Computed values

PBEsol+DMFT gives orthorhombic MoPt₂Si₃ in No. 26 a long-time d-shell moment in the paramagnet (maximum over sites) of 0.049 Bohr magnetons and a largest unscreened (instantaneous) d-shell local moment of 1.678 Bohr magnetons.

PBEsol+DMFT gives the hexagonal AlC₂Mn₄Sn (112̄0) surface in No. 187 (5.9 Å film) (remark: not the ground state) a long-time d-shell moment in the paramagnet (maximum over sites) of 2.618 Bohr magnetons and a largest unscreened (instantaneous) d-shell local moment of 3.005 Bohr magnetons.